Q: What does HSE06-D3(BJ)//r2SCAN+rVV10 give for the reaction O-H* + WCl5 → O-WCl4* + HCl at a full inhibitor layer of acetic acid (bound by AcOH + OH* → C2H3O2* + H2O; 3.4 per nm²) on a-SiO2 with a surface OH coverage of 4.1 per nm² (1.45 nm² cell) (remark: not checked against measurements; one patch of a glass that a learned potential made; the slab has a lower form)?
A: The energy of the transition state with respect to the separated reactants is 1.49 eV, the barrier height measured from the adsorbed state is 2.76 eV, the change in transition-state energy due to the inhibitor (inhibited − uninhibited, most favorable site on each) is 2.04 eV, the adsorbed-product state energy with respect to the isolated reactants is 1.20 eV and the reaction energy from the separated reactants to the separated products is -0.18 eV.

Q: What does rev-vdW-DF2 on r2SCAN+rVV10 geometries give for the reaction Si-O + NH3 → Si-NH2 + H-O of one molecule with one Si-O bond in bridged organosilica glass (SiCOH) with 25% CH2 and 75% O bridges (simulated as Si32C16O48H32) (at one 1.62 Å bond picked for a low transition state, with the attacked Si bonded to 4 O, and the leaving O to 2 Si at an angle of 162° to the bond) (remark: barely checked against measurements; the glass is a bond-switching model; probably about 0.2 eV too low, to judge by coupled cluster on molecules)?
A: The energy of the activated complex relative to the free gas and the bare glass is 0.99 eV and the ETS − E(lowest state of the molecule beside the bond) is 1.25 eV.

Task: estimate the optB88-vdW//r2SCAN+rVV10 result for the reaction [I]* + HfCl4 → Cl* + [I]HfCl3* at a full inhibitor layer of iodoethane (bound by EtI → C2H4* + I* + ½ H2; 2.7 per nm²), less one molecule per cell, on bare W(110) (1.48 nm² cell) (remark: not checked against measurements; the reference layer relaxed to a lower form).
Answer: energy of the transition state with respect to the separated reactants -1.37 eV, barrier height measured from the adsorbed state 0.24 eV, adsorbed-product state energy with respect to the isolated reactants -1.93 eV and reaction energy from the separated reactants to the separated products 1.20 eV

Task: estimate the HSE06-D3(BJ)//r2SCAN+rVV10 result for the reaction O-H* + MoF6 → O-MoF5* + HF at a full inhibitor layer of butylphosphonic acid (bound by BuPO3H2 + OH* → PC4H10O3* + H2O; 5.4 per nm²), less one molecule per cell, on a-Al2O3 with a surface OH coverage of 7.2 per nm² (1.11 nm² cell) (remark: not checked against measurements; one patch of a glass that a learned potential made; the reference layer relaxed to a lower form; the slab has a lower form).
Answer: energy of the transition state with respect to the separated reactants 0.41 eV, barrier height measured from the adsorbed state 1.31 eV, change in transition-state energy due to the inhibitor (inhibited − uninhibited, most favorable site on each) 1.67 eV, adsorbed-product state energy with respect to the isolated reactants -0.74 eV and reaction energy from the separated reactants to the separated products -0.40 eV

Task: estimate the optB88-vdW//r2SCAN+rVV10 result for the reaction O-H* + Hf(NEtMe)4 → O-Hf(NEtMe)3* + HNEtMe (Hf(NEtMe)4 = tetrakis(ethylmethylamido)hafnium) at a full inhibitor layer of bis(dimethylamino)dimethylsilane (bound by SiMe2(NMe2)2 + H* → SiC4H12N* + C2H7N; 1.7 per nm²) on amorphous HfO2 with 6.7 OH per nm² (1.19 nm² cell) (remark: not checked against measurements; a surface atom is drawn up, over an unknown barrier; an unconfirmed saddle; one patch of a glass that a learned potential made).
Answer: energy of the transition state with respect to the separated reactants 0.40 eV, barrier height measured from the adsorbed state 1.73 eV and change in transition-state energy due to the inhibitor (inhibited − uninhibited, most favorable site on each) 2.58 eV

Task: estimate the HSE06-D3(BJ)//r2SCAN+rVV10 result for the reaction N-H* + Hf(MeCp)2Me2 → N-Hf(MeCp)2Me* + CH4 (Hf(MeCp)2Me2 = dimethylbis(methylcyclopentadienyl)hafnium) at a full inhibitor layer of acetic acid (bound by AcOH + NH2* → C2H3O2* + NH3; 4.3 per nm²) on amorphous Si3N4 with 4.3 NH2 and 4.3 NH per nm² (1.16 nm² cell) (remark: not checked against measurements; its edge-sharing tetrahedra may be unusually reactive; one patch of a glass that a learned potential made; the slab has a lower form).
Answer: energy of the transition state with respect to the separated reactants 1.79 eV, barrier height measured from the adsorbed state 2.77 eV and change in transition-state energy due to the inhibitor (inhibited − uninhibited, most favorable site on each) 1.81 eV

Task: estimate the rev-vdW-DF2//r2SCAN+rVV10 result for the reaction Ru(tmm)(CO)3 → Ru(tmm)(CO)2* + CO* (Ru(tmm)(CO)3 = tricarbonyl(trimethylenemethane)ruthenium) at a full inhibitor layer of butylphosphonic acid (bound by BuPO3H2 → PC4H10O3* + ½ H2; 5.7 per nm²) on bare Ru(0001) (1.57 nm² cell) (remark: not checked against measurements; a structure isn't fully relaxed; a surface atom is drawn up, over an unknown barrier; from a constrained structure, not a true saddle; other bonds change too; the reference layer relaxed to a lower form).
Answer: energy of the transition state with respect to the separated reactants 5.53 eV, barrier height measured from the adsorbed state 5.86 eV and change in transition-state energy due to the inhibitor (inhibited − uninhibited, most favorable site on each) 8.87 eV

Q: What does r2SCAN+rVV10 give for the reaction MoOF4 → MoOF4* (between the inhibitors) at a full inhibitor layer of butanethiol (bound by BuSH → C4H9S* + ½ H2; 5.6 per nm²), less one molecule per cell, on TiN (100), bare (1.78 nm² cell) (remark: not checked against measurements; the reference layer relaxed to a lower form; the top may be a constrained point on the way into the layer)?
A: The energy of the transition state with respect to the separated reactants is -0.50 eV.